First-principles data

- PbCdO₂ in P2₁/m, no. 11: PBE+D3(BJ) ⟨d_NN⟩ (Pb site, 4-fold coordination) 2.366 Å
- Pb2Si3 in Cm: PBEsol ⟨d_NN⟩ (Pb site, 4-fold coordination) 2.699 Å
- PbSn₂Si₅ in Cm, no. 8: PBE ⟨d_NN⟩ (Pb site, 4-fold coordination) 2.703 Å
- Pb₄GeSn₃ in Cm, no. 8: r2SCAN ⟨d_NN⟩ (Pb site, 4-fold coordination) 2.912 Å